DFT results

formula & symmetry & functional & remark & magnetization M [μ_B/atom] \\
\hline
SbCl2F & Pnma & HSE06+D3 & - & 0.0 \\
PSe & P2$_1$/c & r²SCAN+rVV10 & - & 0.0 \\
CuK$_2$AsS$_4$ & Fddd & r2SCAN & - & 0.0 \\
nickel gold oxide (NiAu$_3$O$_6$) & P3$_1$21 & r²SCAN+U & - & 0.1 \\
Ti$_7$GeO$_{16}$ & Pmmm & HSE06 & - & 0.0 \\
Y2Mn3Fe & R-3m & r2SCAN & - & 0.0 \\
Cs2Au3 & R-3m & r²SCAN+rVV10 & - & 0.0 \\
VNbB$_2$C & R3m & r2SCAN & - & 0.0 \\
TiZr$_2$GeO$_8$ & I-42m & r2SCAN & - & 0.0 \\
2H-NbSe$_2$ & - & r²SCAN+rVV10 & the magnetic order is undecided & 0.3 \\
Ac$_2$Ge$_2$O$_7$ & P2$_1$2$_1$2$_1$ & r2SCAN & - & 0.0 \\
sodium bismuth tungsten oxide (NaBiW$_2$O$_8$) & P-1 & r2SCAN & - & 0.0 \\
copper cadmium oxide (Cu$_2$CdO$_4$) & P4$_2$/mmc & r²SCAN+U & - & 0.0 \\
strontium lanthanum carbide (Sr$_4$La$_5$C$_{18}$) & C2/c & r2SCAN & - & 0.0 \\
scandium zirconium nitride (Sc$_3$Zr$_2$N$_5$) & Immm & r2SCAN & - & 0.0 \\
Y$_4$Si$_3$H$_4$Br$_4$F$_{10}$ & C2/m & r2SCAN & - & 0.0 \\